tetragonal ordered ZnS0.5Te0.5 (space group P-4m2, tetragonal), biaxial ε_∥ = -2.25%, (110) plane / Stillinger-Weber (force field) / minimum optical phonon frequency ω_min at the Γ point (imaginary modes negative) 120.7 cm-1
orthorhombic gallium (space group Cmce, orthorhombic), biaxial ε_∥ = +2.4%, (100) plane / SevenNet-l3i5 (machine-learned potential) / minimum optical phonon frequency ω_min at the Γ point (imaginary modes negative) 50.26 cm-1
ordered Hf0.4Zr0.6S2, two-dimensional crystal, under an in-plane biaxial strain of +1.2% / PBE / minimum optical phonon frequency ω_min at the Γ point (imaginary modes negative) 27.69 cm-1
tetragonal HfSnO4 (space group P-4m2, tetragonal) / SevenNet-0 (machine-learned potential) / minimum optical phonon frequency ω_min at the Γ point (imaginary modes negative) -38.96 cm-1
L10 PtZn (space group P4/mmm, tetragonal), at 3 GPa / CHGNet 0.3.0 (machine-learned potential) (remark: doubtful: it relaxed to a cell whose proportions differ from the given one's by over 8%) / minimum optical phonon frequency ω_min at the Γ point (imaginary modes negative) 107.8 cm-1
trigonal ordered CdSe0.5Te0.5 (space group P3m1, trigonal), biaxial ε_∥ = +3%, (0001) plane / PBEsol / minimum optical phonon frequency ω_min at the Γ point (imaginary modes negative) 30.43 cm-1
platinum(IV) sulfide, two-dimensional crystal, under an in-plane biaxial strain of +2.4% / rSCAN / minimum optical phonon frequency ω_min at the Γ point (imaginary modes negative) 291.3 cm-1
tetragonal Ge3C (space group P-4m2, tetragonal) / PBEsol / minimum optical phonon frequency ω_min at the Γ point (imaginary modes negative) 96.87 cm-1
orthorhombic ordered K0.5Li0.5TaO3 (space group Amm2, orthorhombic) / SevenNet-0 (machine-learned potential) / minimum optical phonon frequency ω_min at the Γ point (imaginary modes negative) -181.4 cm-1
tetragonal CaTiO2Te (space group P4/mmm, tetragonal) / PBE / minimum optical phonon frequency ω_min at the Γ point (imaginary modes negative) -431.4 cm-1
orthorhombic In4PBi3 (space group Amm2, orthorhombic) / MACE-MPA-0 (machine-learned potential) / minimum optical phonon frequency ω_min at the Γ point (imaginary modes negative) 14.60 cm-1
trigonal GeSi5C6 (space group P3m1, trigonal), in the unit cell of SnSi5C6 / PBE / minimum optical phonon frequency ω_min at the Γ point (imaginary modes negative) 117.9 cm-1 / ε_∞ (isotropic average) 7.464 / static refractive index n(0) averaged over directions 2.732 / optical anisotropy Δn (n_e − n_o) 0.061
wurtzite cadmium sulphide, biaxial ε_∥ = -2.4%, (0001) plane / revTPSS / minimum optical phonon frequency ω_min at the Γ point (imaginary modes negative) 36.18 cm-1
cubic LiCaAgAl (space group F-43m, cubic) / PBE / minimum optical phonon frequency ω_min at the Γ point (imaginary modes negative) 110.2 cm-1
rhombohedral ordered Mg0.5Zn0.5O (space group R-3m, rhombohedral) / PBEsol+D3 / minimum optical phonon frequency ω_min at the Γ point (imaginary modes negative) 125.8 cm-1
rhombohedral ordered Sn0.25Si0.75 (space group R3m, rhombohedral), in the unit cell of GeSi3 / GFN1-xTB (tight binding) / minimum optical phonon frequency ω_min at the Γ point (imaginary modes negative) 26.51 cm-1